Calculated properties

compound; space group; system; theory; surface energy [J/m2]
Ca2Al3Si4; Cmc21; (010) surface, ending in 2 Si over Al; r2SCAN; 0.8
La2AgBiS5; Pnma; (101) surface, ending in 2 S over S; r2SCAN; 0.7
Nb9VO25; I-4; (100) surface, ending in O over Nb (out of NbO), O (out of NbO2), half a plane of O, NbO (out of NbO2), O (out of NbO) and O; r2SCAN; 1.0
Yb3Pd2Ga9; Immm; (001) surface plane, outermost layer Yb, subsurface 2 Ga; r2SCAN; 1.1
AlVSbO6; P4_2nm; (100) surface plane, outermost layer 3 O, subsurface AlVSb; r2SCAN+U; 1.4
Ba3SrCa2Te6; C2/m; (11-2) surface plane, outermost layer Ba3SrCa2Te6, subsurface Ba3SrCa2Te6; r2SCAN+rVV10; 0.4
Cr2C; Pnnm; (101) surface plane, outermost layer Cr, subsurface C; r2SCAN; 2.4
PdSeO4; C2/c; (11-1) surface plane, outermost layer O (out of SeO2), subsurface SeO (out of SeO2) and O; r2SCAN; 0.5